First-principles data

Formula & Symmetry & Functional & Remark & Formation energy [eV per atom] \\
\hline
Ta1 W7 & #123 & MS-PBEl & - & -0.1 \\
Ag1 Rh7 & #225 & LAK & doubtful: it includes the strain energy of another functional's geometry & 0.2 \\
F2 Hf1 O6 P2 & #164 & r2SCAN+D3(BJ) & - & -3.1 \\
C$_{14}$H$_{4}$Se$_{12}$ & #2 & rVV10 & - & 0.5 \\